First-principles data

When a two-dimensional crystal of ZnGeI₆ is calculated with GGA-PBE (remark: without LO-TO splitting), the highest phonon wavenumber at q = 0 (without LO–TO splitting) is 190 cm-1. We ran GGA-PBE on RbTaO₃ (Amm2) and found that its volumetric mass density is 7.611 g/cm^3, its mean nearest-neighbour distance is 2.126 angstrom, its unit-cell parameter a is 4.047 angstrom, its b is 5.815 angstrom, its c-axis lattice parameter is 5.831 angstrom and its Rb-site bond length averaged over the 12 nearest neighbours is 2.896 angstrom.